Computed values

Tl2RuOF5 in I4mm, #107
functional: DFT-r2SCAN
electron density of states mass: 21 m_e
effective density of conduction states at 300 K: 2.3e+21 per cm³
distance to the next conduction band of its spin: 0.63 eV
hole mass: 5.2 m_e
hole density of states mass: 5.1 m_e
effective density of valence states at 300 K: 2.9e+20 per cm³

D023-ZrGa3
functional: DFT-r2SCAN
field gradient Vzz (Zr): 0.08 ×10²¹ V/m²
field gradient's asymmetry (Zr): 0.00
quadrupole coupling size (Zr): 0.319 MHz
highest NQR line (Zr): 0.096 MHz

fergusonite gadolinium tantalate in C2/c, #15
functional: DFT-r2SCAN
distance to the next valence band of its spin: 0.17 eV

MnPd2Ag in P4/mmm, #123
functional: DFT-r2SCAN
resistivity times mean free path along worst axis: 19.2 ×10⁻¹⁶ Ω m²